Calculated properties

free-standing (101) slab of polar orthorhombic (Pca21) HfO2 with 6 cation layers, polar axis c, with 1 × (OH⁻ added on the positive face and H⁺ added on the negative face) per 36 Å² cell by r2SCAN on r2SCAN+rVV10 geometries (remark: not checked against measurements) -> surface energy (mean of both faces, relative to the crystal and free H2O at 0 K) 1.34 J/m², energy relative to the bulk monoclinic (P21/c) phase and free H2O at 0 K 568.0 meV per cation, energy of the crystal that it was cut from relative to the bulk monoclinic (P21/c) phase 61.7 meV per cation, energy change from the bare film (per pair of charges put on the faces, taking up H2O, negative if favorable) -3.390 eV